First-principles data

non-crystalline In-Ga oxide of metal composition In:Ga = 1:5, O atom (bonded to 1 In and 3 Ga; 2.67 Å from the defect) at an O vacancy with one H 3.2 Å away (charge -1; as H on metal; the missing O was bonded to 3 Ga; the metals nearest to the vacant site are Ga at 1.6 Å, In at 1.8 Å, Ga at 2.1 Å, Ga at 3.1 Å and Ga at 3.4 Å) by DFT (r2SCAN) (remark: not checked against measurements; a learned potential made the glass; metals trap two of the electrons, and in HSE06 such forms are almost never as stable as charge +1; without the cell's charged background, about 0.2 eV higher per unit of positive charge; with the core hole its sign may differ) → initial-state chemical shift of the O 1s binding energy from its mean in the defect-free film -0.07 eV, O 1s BE shift (initial state only, same atom, defective minus pristine) -0.26 eV